| Formula | Space group | Method | Result |
|---|---|---|---|
| CuInW2S8 | C2/c | PET-MAD-S 1.6 (machine-learned potential) | lowest zone-center optical phonon frequency (negative if imaginary) 50.53 cm⁻¹ |
| NbYO4 | I4_1/amd | DFT (r2SCAN) | E_form -3.4 eV atom⁻¹ |